At the r²SCAN level, a (111)-oriented Fe2CoCu surface (I4/mmm) shows an E_vac − EF of 4.4 eV.